Computed values

When MoCl5 adsorbed on a full inhibitor layer of benzoic acid (bound by PhCOOH → C7H5O2* + ½ H2; 2.0 per nm²), less one molecule per cell, on pristine W(110) (cell footprint 1.48 nm²) is calculated with r²SCAN+rVV10 (remark: not checked against measurements), the molecular ΔE_ads (negative for binding) is -6.87 eV.
We ran ωB97M-V//r²SCAN+rVV10 on TiBr4 adsorbed on a full inhibitor layer of (dimethylamino)trimethylsilane (bound by SiMe3(NMe2) + H* → SiC3H9* + C2H7N; 2.8 per nm²) on amorphous SiO2 with 4.1×10¹⁴ OH/cm² (cell footprint 1.45 nm²) (remark: not checked against measurements; one patch of a glass that a learned potential made; the slab has a lower form) and found that its molecular ΔE_ads (negative for binding) is -0.56 eV.
We ran r²SCAN+rVV10 on tricarbonyl(trimethylenemethane)ruthenium adsorbed on a full inhibitor layer of (dimethylamino)trimethylsilane (bound by SiMe3(NMe2) + H* → SiC3H9* + C2H7N; 3.1 per nm²) on hydroxylated monoclinic HfO2(-111), with 2.3 terminal OH and 2.3 bridging OH per nm² (1.31 nm² cell) (remark: not checked against measurements) and found that its molecular ΔE_ads (negative for binding) is -0.44 eV.
When bis(cyclopentadienyl)ruthenium adsorbed on Ru(0001), with a full layer of H in fcc hollows (1.01 nm² cell) is calculated with rev-vdW-DF2//r²SCAN+rVV10 (remark: not checked against measurements), the molecular ΔE_ads (negative for binding) is -0.52 eV.
We ran rev-vdW-DF2//r²SCAN+rVV10 on SiH3(NSi2H6) adsorbed on a full inhibitor layer of butanethiol (bound by BuSH → C4H9S* + ½ H2; 5.6 per nm²), less one molecule per cell, on clean TiN(100) surface (cell footprint 1.78 nm²) (remark: not checked against measurements; its electronic state is in doubt; the reference layer relaxed to a lower form) and found that its molecular ΔE_ads (negative for binding) is -0.38 eV.
When HfCl4 adsorbed on a full inhibitor layer of aniline (bound by aniline → C6H6N* + H*; 2.7 per nm²), less one molecule per cell, on Al2O3 (amorphous, bare surface) (cell footprint 1.11 nm²) is calculated with optB88-vdW//r²SCAN+rVV10 (remark: not checked against measurements; one patch of a glass that a learned potential made), the molecular ΔE_ads (negative for binding) is -1.86 eV.